Calculated properties

surface reaction AlH(CH3)2(ads) + RhF6(ads) → AlH(CH3)2F(ads) + RhF5(ads) on Al/Rh-terminated RhAl(110) by harmonic transition-state theory on optB88-vdW//rev-vdW-DF2 (remark: the same calculation in rev-vdW-DF2 missed its lab check on barriers; a bond is so stretched that an adsorbate may be little more than its pieces; only an estimate, as no saddle converged) → lg(k_f/s⁻¹) at 200 °C, site-normalised, unit coverages 10.6, lg(k_f/s⁻¹) at 300 °C, site-normalised, unit coverages 10.8, lg(k_f/s⁻¹) at 400 °C, site-normalised, unit coverages 10.9
the reaction CHC(O)CHCCHC* → CCHCCHCO* + CH* on Ru(0001) by optB88-vdW//rev-vdW-DF2 (remark: not checked against measurements) → energy of reaction with all species adsorbed separately -0.77 eV
indium zinc oxide (amorphous, 5 In per 1 Zn), O atom (bonded to 3 In and 1 Zn; 3.12 Å from the defect) at an O vacancy holding two H (charge +2; as one H on metal and a hydroxyl; the missing O was bonded to 4 In and 1 Zn; nearest metals Zn at 2.0 Å, In at 2.3 Å, In at 2.6 Å, In at 2.7 Å and In at 2.8 Å) by HSE06 on r²SCAN geometries (remark: such values missed their lab check; a learned potential made the glass) → ¹⁷O quadrupolar coupling constant C_Q 1.99 MHz
indium zinc oxide (amorphous, 1 In per 5 Zn), In atom (bonded to 4 O; to 6 O without the defect; 2.59 Å from the defect) at an O vacancy (charge 0; the missing O was bonded to 3 In and 2 Zn; nearest metals In at 1.5 Å, Zn at 2.2 Å, Zn at 2.3 Å, In at 2.6 Å and In at 2.6 Å) by r2SCAN (remark: such values missed their lab check, which had only other elements; a learned potential made the glass) → indium-115 quadrupolar coupling C_Q 104 MHz, asymmetry parameter η of the electric field gradient tensor 0.62
monoclinic zirconium dioxide, O_i-O_i, charge +2, C1 symmetry, local vibrational mode: the highest of 2, mainly a stretch of O-O by r2SCAN (remark: its lab check passed, but had no case like this) → ¹⁶O → ¹⁸O isotope shift of the harmonic frequency (both defect O atoms substituted) -25.1 cm-1, ν_harm(¹⁸O) − ν_harm(¹⁶O) for substitution of one oxygen atom 1.48 Å from the O of the defect -24.6 cm-1
gaseous SCl, name: sulfur monochloride by PBE0-D3(BJ)//ωB97X-D3(BJ) (remark: not checked against measurements) → IE_v 9.65 eV, EA_v 2.22 eV, negative-ion vertical detachment energy 2.49 eV
one Mn atom on free-standing monolayer 1T-TiS2 with one S vacancy in the upper face, where it lands from above by r²SCAN+rVV10 → q_Bader(Mn) 1.13 e, Hirshfeld spin population of Mn, N↑ − N↓ 4.17 Bohr magnetons, N↑ − N↓ 1 Bohr magnetons, shortest Mn-S distance 2.26 Å, shortest Mn-Ti distance 2.92 Å
bare silicon (100) with p(2×2) dimer buckling, one impact of a neutral 25 eV H atom, incident along the normal, aimed at a point 0.1 Å from the highest Si atom, on a line that passes 0.10 Å from Si at the top and 1.82 Å from Si 1.4 Å below the top, slab at 0 K, at the moment of the greatest force on the projectile by r²SCAN+rVV10 on r²SCAN geometries (remark: not checked against measurements; the pseudopotentials make the closest collision's repulsion too low; one trajectory, not a mean) → potential energy referenced to the undisturbed surface and a distant projectile 23.75 eV
bare W(110), reaction [C2H3O2]* + Zr(NMe2)4 → NMe2* + [C2H3O2]Zr(NMe2)3* (Zr(NMe2)4 = tetrakis(dimethylamido)zirconium) at a full inhibitor layer of acetic acid (bound by AcOH → C2H3O2* + ½ H2; 7.4 per nm²), less one molecule per cell,, 1.48 nm² cell, gas at 10 Pa by transition-state theory on r²SCAN+rVV10 (remark: not checked against measurements; from a constrained structure, not a true saddle; the final products' energy is unknown; with estimated vibrations) → log10 of the net rate per site in s⁻¹ at 150 °C, ignoring competing reactions -57.8, log10 of the net rate per site in s⁻¹ at 250 °C, ignoring competing reactions -48.1, log10 of the net rate per site in s⁻¹ at 350 °C, ignoring competing reactions -41.5
layered hexagonal (held flat) AlN with Zn on 25% of the cation sites and W on 8.33% of the cation sites, stress-free, one quasi-random Al32Zn12W4N48 cell by PBEsol (remark: not checked against measurements; an electronic state is unsure) → cell length a 3.352 Å, cell length c 4.302 Å
amorphous 3:1:1 indium-gallium-zinc oxide, O atom (bonded to 3 In and 1 Ga; 2.87 Å from the defect) at an O vacancy holding one H (charge -1; as H on metal; the missing O was bonded to 3 In; nearest metals In at 1.8 Å, In at 1.9 Å, In at 2.1 Å, Ga at 3.5 Å and In at 3.7 Å) by r2SCAN (remark: such values missed their lab check; a learned potential made the glass; it may ionize in a larger cell; metals trap two of the electrons, and in HSE06 such forms are almost never as stable as charge +1) → ¹⁷O quadrupolar coupling constant C_Q 2.16 MHz, asymmetry parameter η of the electric field gradient tensor 0.24
isolated neutral Cl–Rb atom pair, lowest electronic state found, relative to the separate atoms by scalar-relativistic PBE0 (remark: not checked against measurements) → interaction energy at a separation of 1.8 Å 4.657 eV, interaction energy at a separation of 2 Å -0.065 eV, interaction energy at a separation of 2.2 Å -2.534 eV